First-principles data

mBEEF predicts that Nb6Co2BiSb (space group Pm) (remark: doubtful: it includes the strain energy of another functional's geometry) has an enthalpy of mixing ΔH_mix from the P21/m end members Nb3CoBi and Nb3CoSb of 2.650 meV atom⁻¹.